Calculated properties

## In3AlSb2As2 (space group C2), at 1 GPa
SevenNet-l3i5 (machine-learned potential) results
remark: without LO-TO splitting
highest zone-center phonon: 337 cm⁻¹